formula & space group & system & theory & remark & result \\
\hline
CaIrP & P213 & (001) surface, 9.2 Å film & HSE12s & - & average DOS within approximately ±0.2 eV of the Fermi level 0.470 states/eV per atom \\
tetragonal InAl5(110) surface & P4/mmm & slab thickness = 10.4 Å & r²SCAN & - & average DOS within approximately ±0.2 eV of the Fermi level 0.410 states/eV per atom \\
tetragonal CoPtNi2(110) surface & P4mm & slab thickness = 7.4 Å & PBEsol & - & average DOS within approximately ±0.2 eV of the Fermi level 1.422 states/eV per atom; spin polarization near the Fermi level -63.03 %; largest atomic spin magnetic moment 1.960 μB \\
MoB-type WB(100) surface & - & slab thickness = 7.8 Å & r²SCAN & - & average DOS within approximately ±0.2 eV of the Fermi level 0.551 states/eV per atom \\
tetragonal MgZr(001) surface & P4/nmm & slab thickness = 9.5 Å & r2SCAN+SOC & - & average DOS within approximately ±0.2 eV of the Fermi level 1.203 states/eV per atom \\
tetragonal BaLa3(110) surface & P4/mmm & slab thickness = 10.5 Å & r2SCAN+SOC & - & average DOS within approximately ±0.2 eV of the Fermi level 1.711 states/eV per atom \\
monoclinic WSnS2Te2 & Cm & nanosheet, 3 ML & HSE06 & - & average DOS within approximately ±0.2 eV of the Fermi level 0.274 states/eV per atom \\
hexagonal Nb4CuGaC2(11-20) surface & P-6m2 & slab thickness = 4.7 Å & PBEsol & - & average DOS within approximately ±0.2 eV of the Fermi level 0.590 states/eV per atom \\
hexagonal Y3RhGa3Si2 & P-62m & - & PBEsol & - & average DOS within approximately ±0.2 eV of the Fermi level 0.245 states/eV per atom; Voigt–Reuss–Hill shear modulus 70.21 GPa; Young's modulus E in the Hill approximation 172.7 GPa; elastic stiffness constant C11 175.8 GPa; elastic stiffness constant C12 61.98 GPa; elastic stiffness constant C13 72.14 GPa \\
tetragonal Ta2Co & I4/mcm & - & PBEsol & - & average DOS within approximately ±0.2 eV of the Fermi level 0.833 states/eV per atom \\
Ag2Sn & I4/mmm & (100) surface, 5.5 Å film & HSE06 & - & average DOS within approximately ±0.2 eV of the Fermi level 0.235 states/eV per atom \\
orthorhombic FeSb2(010) surface & Pnnm & slab thickness = 16.1 Å & PBEsol & - & average DOS within approximately ±0.2 eV of the Fermi level 0.699 states/eV per atom; largest atomic spin magnetic moment 1.710 μB \\
orthorhombic ZrPdSb(001) surface & Pnma & slab thickness = 7.9 Å & PBEsol & - & average DOS within approximately ±0.2 eV of the Fermi level 0.747 states/eV per atom \\
tetragonal HfTiAuCu(110) surface & P4mm & slab thickness = 9.3 Å & PBEsol & - & average DOS within approximately ±0.2 eV of the Fermi level 0.735 states/eV per atom \\
orthorhombic Rh3Ga(100) surface & Pmmn & slab thickness = 4.4 Å & r²SCAN & doubtful & average DOS within approximately ±0.2 eV of the Fermi level 0.950 states/eV per atom \\
hexagonal Mn2Ge(10-10) surface & P63/mmc & slab thickness = 14.2 Å & PBEsol & - & average DOS within approximately ±0.2 eV of the Fermi level 1.005 states/eV per atom; spin polarization near the Fermi level -18.45 %; largest atomic spin magnetic moment 3.425 μB \\
orthorhombic RhGeO4(100) surface & Cmmm & slab thickness = 12.6 Å & WC & - & average DOS within approximately ±0.2 eV of the Fermi level 0.532 states/eV per atom \\
tetragonal SrScPt2Zn(100) surface & I-4m2 & slab thickness = 10.4 Å & optB86b-vdW & - & average DOS within approximately ±0.2 eV of the Fermi level 0.449 states/eV per atom \\
orthorhombic Sc2ZrO(100) surface & Cmmm & slab thickness = 7.2 Å & PBEsol & - & average DOS within approximately ±0.2 eV of the Fermi level 1.125 states/eV per atom \\
rhombohedral Sc3Rh4Zn & R-3m & - & PBEsol & - & average DOS within approximately ±0.2 eV of the Fermi level 0.301 states/eV per atom; Voigt–Reuss–Hill shear modulus 65.80 GPa; Young's modulus E in the Hill approximation 173.8 GPa; elastic stiffness constant C11 250.9 GPa; elastic stiffness constant C12 120.4 GPa; elastic stiffness constant C13 114.0 GPa \\
YIn6 & - & (100) thin film, ≈10 Å thick, In → Sn substitution at the outermost In sites & HSE06 & - & average DOS within approximately ±0.2 eV of the Fermi level 0.396 states/eV per atom \\
hexagonal Zr6Al2P & P-62m & - & r²SCAN & - & average DOS within approximately ±0.2 eV of the Fermi level 0.880 states/eV per atom \\
rhombohedral TiTa2Ru4Al(11-20) surface & R-3m & slab thickness = 4.3 Å & HSE06 & - & average DOS within approximately ±0.2 eV of the Fermi level 0.482 states/eV per atom \\
orthorhombic NiCu5(010) surface & Amm2 & slab thickness = 5.0 Å & HSE06 & - & average DOS within approximately ±0.2 eV of the Fermi level 0.199 states/eV per atom \\